DFT results

* zinc-blende GaSb (F-43m), -1.6% biaxial strain in the (001) plane: PET-OMAD-S (machine-learned potential) E_strain 3.337 meV atom⁻¹, mean in-plane stress (negative in compression) -1.194 GPa
* MgPd4O8 (R-3m), +1.2% shear strain between [11-20] and [1-100]: PET-OMat-S (machine-learned potential) E_strain 9.053 meV atom⁻¹, shear stress component -2.477 GPa